First-principles data

| Compound | Symmetry | System | observed | Theory | Remark | Calculated E_g [eV] |
|---|---|---|---|---|---|---|
| Ge1 Hf1 O12 W2 Zn2 | Pnc2, No. 30 | - | - | r2SCANh | - | 4.4 |
| Al1 Ca3 O12 Ti3 Y1 | Pc, No. 7 | - | - | B3LYP | - | 4.7 |
| Li2NiSc2O5 (lithium nickel scandium oxide) | R3m, No. 160 | - | - | HSE06 | - | 3.9 |
| YFeOs intermetallic | Imma, No. 74 | - | - | r2SCAN | - | 0.0 |
| Sr3LaScN4 | P-1 | - | - | r2SCAN | - | 1.3 |
| Lu2TiO5 (lutetium titanium oxide) | Pnma, No. 62 | - | - | r2SCAN+U | - | 3.5 |
| Al1 Cl1 F4 | P2_1/c, No. 14 | - | - | GW (G₀W₀@r2SCAN) | - | 7.7 |
| Mn2FeMoO6 (manganese iron molybdenum oxide) | P1, No. 1 | - | - | r2SCAN+U | - | 0.8 |
| CsCl-type CsAu | - | start: HSE06 | optical gap 2.5 eV (strong excitonic absorption threshold, weaker absorption at lower energies, optical absorption) | GW (G₀W₀@HSE06) | - | 2.4 |
| Cs2NiFeO4 (cesium nickel iron oxide) | P-1, No. 2 | - | - | HSE06 | - | 3.2 |
| Al1 F8 Sb1 | C2/m, No. 12 | - | - | HSE06 | - | 6.9 |
| brizziite (NaSbO3) | - | - | band gap 3.6 eV (ilmenite) | DD-RSH-CAM with spin-orbit coupling | - | 6.8 |
| Bi2O3 (bismuth oxide) | Cmc2_1, No. 36 | - | Bi2O3 (α, monoclinic, P21/c): band gap 2.8 eV | G0W0 with spin-orbit coupling | - | 3.8 |
| ScMg3TiSb4 (scandium magnesium titanium antimonide) | Pm, No. 6 | - | - | r2SCAN+rVV10 | - | 0.0 |
| CaVO3 (calcium vanadium oxide) | P4mm, No. 99 | - | - | HSE06 | - | 2.6 |
| LiCu3Al4Te8 (lithium copper aluminum telluride) | P-4, No. 81 | - | - | r2SCAN | - | 1.8 |
| G-La2Si2O7 | P21/c | - | - | HSE06 | - | 6.9 |
| Ti2Zn3Si (titanium zinc silicide) | P-1, No. 2 | - | - | r2SCAN | - | 0.0 |
| NaNbO3 (sodium niobium oxide) | I-42d, No. 122 | - | NaNbO3 (Pbcm): band gap 3.4 eV (approximate typical value) | DD-r2SCANH with spin-orbit coupling | - | 5.1 |
| Bi2PoTeSe | R-3m | - | - | r2SCAN+rVV10 | without spin-orbit coupling | 0.2 |
| CaCd2Cl6 (calcium cadmium chloride) | C2/m, No. 12 | - | - | HSE06 | - | 5.2 |
| CdBe2O3 (cadmium beryllium oxide) | P4_2/mnm, No. 136 | - | - | r2SCAN | - | 2.6 |
| O6 S2 Sr4 | P1, No. 1 | - | - | r2SCAN | - | 2.5 |
| B2 Be19 C9 | P6_3mc, No. 186 | - | - | r2SCANh | - | 0.3 |
| Lu2MoFe3 intermetallic | R-3m, No. 166 | - | - | PBEsol | - | 0.0 |
| Y4PdPt intermetallic | Pmc2_1, No. 26 | - | - | r2SCAN | - | 0.0 |
| BaMg3O4 (barium magnesium oxide) | Pmmn, No. 59 | - | - | r2SCAN | - | 3.8 |
| Al3C (aluminum carbide) | P2_1/m, No. 11 | - | - | r2SCAN | - | 0.0 |
| Mg5VO6 (magnesium vanadium oxide) | P4/mmm, No. 123 | - | - | HSE06 | - | 2.5 |
| MgAl2O4 spinel | - | - | - | DD-r2SCANH | - | 9.3 |
| Hg4ThSe7 (mercury thorium selenide) | C2, No. 5 | - | - | r2SCAN+rVV10 | - | 1.3 |
| Sr2GeO3 | Pnma | - | - | r2SCAN | - | 3.2 |